Calculated properties

compound & symmetry & functional & heat of formation [eV per atom] & measured \\
\hline
zincblende mercury telluride & - & optB88-vdW & -0.14 & formation enthalpy -7.6 kcal/mol (298 K) \\
TiSiC2 & P-4m2 & DFT (PBEsol) & -0.05 & - \\
NbRuN & P4/nmm & PET-OMat-S (machine-learned potential) & 0.13 & - \\
SnCa & Cmcm & optB88-vdW & -0.66 & formation enthalpy -0.824 eV/atom (298 K) \\